{"compound": "orthorhombic Ag2HgSiS4", "space_group": "Pmn2_1", "method": "MACE-MPA-0 (machine-learned potential)", "lowest optical phonon at the zone centre (negative if imaginary) [cm⁻¹]": 23.07}
{"compound": "Ca4TaNbO9", "space_group": "P3c1", "method": "TASK", "calculated band gap [eV]": 5.0}
{"compound": "monoclinic Ba2CaMgCd2P2As2", "space_group": "Cm", "method": "HSE06", "formation energy [eV/atom]": -0.9}
{"compound": "cubic NiSc", "space_group": "Pm-3m", "method": "PBEsol", "density of states within about 0.2 eV of the Fermi level [states/eV per atom]": 0.640, "mean Fermi velocity [10⁵ m/s]": 6.202}
{"compound": "NbS2", "space_group": "P63/mmc", "method": "r2SCAN+D3(BJ)", "volume [Å³/atom]": 19}
{"compound": "triclinic C6F8O4", "space_group": "P-1", "system": "at 6 GPa", "method": "HSE06+D3(BJ)", "volume [Å³/atom]": 10}
{"compound": "COSe", "space_group": "R3m", "method": "r2SCAN+D3(BJ)", "remark": "without LO-TO splitting", "highest zone-center phonon [cm-1]": 2014}
{"compound": "monoclinic La2TaNbO8", "space_group": "C2", "system": "(100) biaxial strain, ε = -2.25%", "method": "PBEsol", "lattice constant a [Å]": 7.160, "lattice constant b [Å]": 11.12, "lattice constant c [Å]": 5.013, "density [g/cm³]": 7.155, "mean distance to the nearest neighbour [Å]": 1.976, "shortest distance from O to its first shell of neighbours [Å]": 1.852}
{"compound": "trigonal Hf3SnS7Se", "space_group": "P3m1", "method": "B3PW91", "calculated smallest direct gap [eV]": 2.607, "median energy of the optical transitions [eV]": 6.462}
{"compound": "tetragonal Cs2TaSBr5", "space_group": "I4mm", "method": "CAM-B3LYP", "calculated smallest direct gap [eV]": 5.983}
{"compound": "NiIn4Ag", "space_group": "P4/mmm", "method": "LDA", "calculated band gap [eV]": 0.0}
{"compound": "monoclinic Mg8Pt4Pd2ZnAu", "space_group": "P2/m", "method": "r2SCAN", "formation energy [eV/atom]": -0.7}